reaction Pt(acac)2(g) + 23 H2O2(g) → Pt(s) + 10 CO2(g) + 30 H2O(g), acac: acetylacetonate | CCSD(T) with measured sublimation enthalpies | reaction enthalpy ΔH at T = 298 K -77.64 eV